Calculated properties

With HSE06 ΔSCF on r2SCAN+rVV10 geometries, we obtain for a surface Ge atom (bonded to 3 Ge, and to C of the adsorbate; 0.4 Å below the adsorbate-free surface's top heavy atom) beside reacted AlEt3 (split into C4H10Al (on Ge) and C2H5 (on Ge)) on clean (100) surface of germanium with p(2×2) ordering of buckled dimers (at a coverage of 0.78/nm²) (remark: its lab check passed, but had no case like this; a 3p hole stands in for the 3d one; other products may be lower) a Ge 3d5/2 binding energy (referenced to the vacuum level of the adsorbate-free surface, calibrated to one measured line) of 33.75 eV and a binding energy offset of the germanium 3d5/2 photoemission peak from the substrate's own peak of -0.07 eV.
With PBEsol ΔSCF on r2SCAN+rVV10 geometries, we obtain for a Ge atom (in Cl3Ge; bonded to 3 Cl, and to 3 O of the surface) of reacted GeCl4 (split into Cl3Ge (on Hf and O) and Cl (on Hf)) on hydroxylated m-HfO$_2$($\bar{1}$11) slab with 2.3 singly coordinated and 2.3 bridge-bonded OH groups per nm² of surface (at a coverage of 0.76/nm²) (remark: its lab check passed, but had no case like this; a 3p hole stands in for the 3d one; other products may be lower) a Ge 3d5/2 binding energy (referenced to the vacuum level of the adsorbate-free surface, calibrated to one measured line) of 36.64 eV.
With PBEsol ΔSCF on r2SCAN+rVV10 geometries, we obtain for a surface Ge atom (bonded to H and 2 Ge, and to Ga of the adsorbate; 0.1 Å above the adsorbate-free surface's top heavy atom) beside reacted GaCl3 (inserted into a surface Ge-Si bond) on Si$_{0.5}$Ge$_{0.5}$(100)-(2×1) with the dangling bond of every dimer atom saturated by one H (at a coverage of 0.82/nm²) (remark: its lab check passed, but had no case like this; one random arrangement of the alloy; a 3p hole stands in for the 3d one; other products may be lower) a Ge 3d5/2 binding energy (referenced to the vacuum level of the adsorbate-free surface, calibrated to one measured line) of 33.82 eV and a binding energy offset of the germanium 3d5/2 photoemission peak from the substrate's own peak of 0.13 eV.